Computed values

Within DFT-HSE06, NaN3 [Pnnm] is found to have a net magnetic moment μ of 0.00 μB per atom. Within DFT-HSE06, Ag$_2$F$_5$ [C2/m] is found to have a calculated direct gap E$_g$^dir of 1.59 eV.